Calculated properties

Cs4CaCr3Br12 [Im-3] | r2SCAN | largest atomic moment 3.59 μB | magnetisation 0.22 T | lead of parallel spins over the best other order 71 meV per magnetic atom